oxygen diffusion step along Si³⁺-AlH-Ge, with AlH in place of the bridging oxygen and germanium in place of the other Si³⁺, at the model D interface between (110) silicon and SiO$_{2}$ (crossing 13, Si-O-Si bond angle of 137°) by HSE06 (VASP, on relaxed structures, cutoff ev: 600, fock grid: Normal) -> form. energy w.r.t. the atom in c-Si -2.13 eV, ΔE of the hop 1.62 eV